Calculated properties

Crystal & Symmetry & System & Functional & Hole mass in HSE06 without spin-orbit coupling, in the lightest direction [mₑ] & Hole mass in HSE06 without spin-orbit coupling, in the heaviest direction [mₑ] & Assured density-of-states mass of the holes in HSE06 without spin-orbit coupling [mₑ] & Complexity factor of the holes in HSE06 without spin-orbit coupling & Assured complexity factor of the holes in HSE06 without spin-orbit coupling & Least vertical distance from the holes' band to the next, near its edge, in HSE06 without spin-orbit coupling [eV] \\
\hline
zinc-blende AlP & F-43m & carriers: holes & HSE06 & 0.59 & 0.59 & 2.32 & 7.8 & 7.8 & 0.00 \\